Simulation summary

| formula | space group | functional | result | experiment |
|---|---|---|---|---|
| KTe4 | P2_1/c | r2SCAN | ρ 4.66 g/cm³; energy relative to the most stable decomposition products 21 meV per atom; atomisation energy per atom 2.41 eV per atom | - |
| Sr6Te2O13 | P1 | r2SCAN | ρ 4.91 g/cm³; energy relative to the most stable decomposition products 81 meV per atom; atomisation energy per atom 4.84 eV per atom | - |
| Na2BN | Imm2 | r2SCAN | ρ 1.61 g/cm³; atomisation energy per atom 3.63 eV per atom | - |
| BeAl15Hf7O36(AsO4) | P1 | r2SCAN0 | ρ 5.68 g/cm³; energy relative to the most stable decomposition products 121 meV per atom | - |
| La4Y2Cu3P3O6 | Cmc2_1 | r2SCAN | ρ 6.03 g/cm³; energy relative to the most stable decomposition products 15 meV per atom; atomisation energy per atom 6.06 eV per atom | - |
| VCuSi | P4/nmm | LDA | ρ 6.55 g/cm³; energy relative to the most stable decomposition products 57 meV per atom; electronic DOS g(E_F) 0.23 per eV per atom | - |
| H-LaBO3 | - | r2SCAN+rVV10 | ρ 5.18 g/cm³; energy relative to the most stable decomposition products 20 meV per atom; atomisation energy per atom 7.16 eV per atom | density = 5.12 g/cm³ (high-temperature monoclinic, X-ray density) |
| Pd2Sn3 | P6_3/mmc | r2SCAN | ρ 8.79 g/cm³; energy relative to the most stable decomposition products 3 meV per atom; atomisation energy per atom 4.00 eV per atom; electronic DOS g(E_F) 0.30 per eV per atom | - |
| K2SnF4 | Cc | r2SCAN | ρ 3.54 g/cm³; energy relative to the most stable decomposition products 24 meV per atom; atomisation energy per atom 3.96 eV per atom | - |
| LiPt2Ge | I4/mcm | r2SCAN | ρ 13.02 g/cm³; energy relative to the most stable decomposition products 173 meV per atom; atomisation energy per atom 4.66 eV per atom; electronic DOS g(E_F) 0.33 per eV per atom | - |
| MoRe4C3 | P-6m2 | r2SCAN | ρ 16.22 g/cm³; energy relative to the most stable decomposition products 3 meV per atom; atomisation energy per atom 7.43 eV per atom; electronic DOS g(E_F) 0.23 per eV per atom | - |
| HfCo2Si2 | P4/nmm | r2SCAN | ρ 8.95 g/cm³; energy relative to the most stable decomposition products 46 meV per atom; atomisation energy per atom 5.67 eV per atom; electronic DOS g(E_F) 0.44 per eV per atom | - |
| HfZr4Ge3 | I4/mcm | r2SCAN | ρ 8.11 g/cm³; energy relative to the most stable decomposition products 49 meV per atom; atomisation energy per atom 5.90 eV per atom; electronic DOS g(E_F) 0.50 per eV per atom | - |
| ThZr5GeN2Te | Pmmn | r2SCAN | ρ 8.04 g/cm³; atomisation energy per atom 6.16 eV per atom; electronic DOS g(E_F) 0.376 per eV per atom | - |
| Gd2Fe2I | P6_3/mmc | r2SCAN | ρ 7.46 g/cm³; energy relative to the most stable decomposition products 13 meV per atom; atomisation energy per atom 4.17 eV per atom; electronic DOS g(E_F) 0.67 per eV per atom | - |
| Cu2Ga2Al4TeS9 | P1 | r2SCAN | ρ 3.47 g/cm³; energy relative to the most stable decomposition products 52 meV per atom | - |
| Hf4Ge7MoF32 | Pm | r2SCAN+rVV10 | ρ 4.70 g/cm³; energy relative to the most stable decomposition products 122 meV per atom; atomisation energy per atom 5.01 eV per atom | - |
| FeRh3Zn2 | P-3m1 | r2SCAN | ρ 10.32 g/cm³; energy relative to the most stable decomposition products 10 meV per atom; atomisation energy per atom 4.39 eV per atom; electronic DOS g(E_F) 0.33 per eV per atom | - |
| Ni21B20 | C2/m | r2SCAN | ρ 7.15 g/cm³; energy relative to the most stable decomposition products 71 meV per atom; atomisation energy per atom 5.59 eV per atom; electronic DOS g(E_F) 0.33 per eV per atom | - |
| NaHf2Nb2Ge2O | P4/nmm | PBEsol | ρ 8.68 g/cm³; energy relative to the most stable decomposition products 130 meV per atom; electronic DOS g(E_F) 0.37 per eV per atom | - |
| YPd2 | I4/mmm | r2SCAN | ρ 8.59 g/cm³; energy relative to the most stable decomposition products 55 meV per atom; atomisation energy per atom 4.97 eV per atom; electronic DOS g(E_F) 0.43 per eV per atom | - |
| Ac4Sc3O10 | P2_1/c | r2SCAN | ρ 7.97 g/cm³; energy relative to the most stable decomposition products 65 meV per atom; atomisation energy per atom 6.86 eV per atom; electronic DOS g(E_F) 0.07 per eV per atom | - |
| Ru11TcO47Br | P1 | optB86b-vdW | ρ 3.46 g/cm³; energy relative to the most stable decomposition products 31 meV per atom | - |
| Ti2O3 | Immm | HSE06 | ρ 4.30 g/cm³ | Ti2O3 (R-3c): density = 4468 kg/m³ |
| Pb3Y4F18 | I-43m | r2SCAN | ρ 6.61 g/cm³; atomisation energy per atom 5.35 eV per atom | - |
| RbGa3F8 | P4/nmm | r2SCAN+rVV10 | ρ 4.42 g/cm³; energy relative to the most stable decomposition products 44 meV per atom; atomisation energy per atom 4.22 eV per atom | - |
| Cu8Sn | I4/mmm | r2SCAN | ρ 9.19 g/cm³; energy relative to the most stable decomposition products 39 meV per atom; atomisation energy per atom 3.79 eV per atom; electronic DOS g(E_F) 0.29 per eV per atom | - |
| Zr3O | P6_3/mmc | r2SCAN | ρ 6.65 g/cm³; energy relative to the most stable decomposition products 163 meV per atom; atomisation energy per atom 6.34 eV per atom; electronic DOS g(E_F) 0.85 per eV per atom | - |
| monoclinic InTaO4 | - | r2SCAN | ρ 8.22 g/cm³; energy relative to the most stable decomposition products -59 meV per atom; atomisation energy per atom 6.22 eV per atom | - |
| La2ScPdGa | Cmmm | r2SCAN | ρ 6.36 g/cm³; atomisation energy per atom 4.35 eV per atom; electronic DOS g(E_F) 0.98 per eV per atom | - |
| ordered Ta0.5Nb0.5N | Imm2 | r2SCAN | ρ 11.59 g/cm³; energy relative to the most stable decomposition products 17 meV per atom; atomisation energy per atom 7.33 eV per atom; electronic DOS g(E_F) 0.03 per eV per atom | - |
| UCoC2 | P4/nmm | r2SCAN | ρ 12.07 g/cm³; energy relative to the most stable decomposition products 29 meV per atom; atomisation energy per atom 6.52 eV per atom; electronic DOS g(E_F) 0.58 per eV per atom | - |